First-principles data

- Ru(CO)4 adsorbed on the Ru(0001) surface precovered with 3.9 × 10^14 CO/cm², in-plane cell area 1.02 nm²: rev-vdW-DF2 (remark: a ligand is bound by another atom than usual; an adsorbed state may be short-lived) minimum Ru-Ru bond length between adsorbate and surface 2.67 Å, shortest interfacial C–Ru bond, adsorbate C to surface Ru 2.05 Å, shortest interfacial O–Ru bond, adsorbate O to surface Ru 2.22 Å, longest intra-adsorbate Ru-C bond length 1.96 Å, longest intra-adsorbate C-O bond length 1.25 Å, Ru–O bond length in the adsorbate 2.22 Å